First-principles data

formula; case; method; remark; binding energy of the reactant to the surface (negative if bound) [eV]
β-Si3N4(0001) with surface group densities of 6.0 nm⁻² for NH2 and 6.0 nm⁻² for NH; "etch step (*N)SnF3 + HF(g) → *NH + SnF4(g) (HF breaking the last Sn-N back bond; once the site has reacted with 2 HF; Sn in place of the reacting Si atom; the site also has a dative bond to *NH; the site also has a dative bond to *NH2), supercell cross-section 1.50 nm²"; HSE06-D3(BJ)//r2SCAN+rVV10; not checked against measurements; -0.86